1. PSG with a 1:8 P:Si atomic ratio (modeled as Si$_{32}$P$_{4}$O$_{74}$), reaction Si-O + H2S → Si-SH + H-O of one molecule with one Si-O bond, product of attack on a representative 1.62 Å Si–O bond, attacked Si initially coordinated by 4 O, leaving O by 2 Si at 148° to that bond: r2SCAN+rVV10 (remark: the glass is a bond-switching model) partial charge of the attacked silicon from Bader analysis 3.13 e, Bader effective charge of the departing O atom -1.46 e, Bader charge of the molecule-derived S -0.60 e, Bader charge on the transferred H atom 0.66 e
2. single interstitial Pt atom in a-Ni$_{60}$Nb$_{40}$, initially placed in the largest voids and relaxed, averaged over sites: DFT (r2SCAN) (remark: not checked against measurements; a learned potential made the glass) incorporation energy with respect to bulk Pt -0.57 eV, solution energy at the easiest hop's saddle against bulk Pt 0.90 eV
3. α-quartz SiO$_{2}$, Ga–Na complex (Ga$_{Si}$–Na$_{i}$), charge +1, spin 1/2, about C1 symmetry, nucleus: Na with 6 O at 2.18 to 2.58 Å, part of the defect, 3.47 Å from the atom with the most spin: hybrid DFT (HSE06) (remark: HSE06, which gave the structure, may spread the hole too far; the isotropic part lacks core polarization) isotropic hyperfine constant A$_{iso}$ of ²³Na -0.02 MHz, anisotropic HFCC b for Na-23 (A$_{parallel}$ = a + 2b) 0.40 MHz
4. Mo in Im$\bar{3}$m, #229, W_Mo–F_Mo pair (with F off-center), 108-site supercell, pair separation 2.35 Å, lattice-site separation 2.73 Å, 1 common host neighbor, F coordinated by 4 Mo: PBEsol on rescaled r2SCAN geometries (remark: the same calculation in r2SCAN missed its lab check on indium's pairs in Cu and Ag; may include binding to the vacancy beside F) binding energy of the complex (positive if association is favoured) -0.138 eV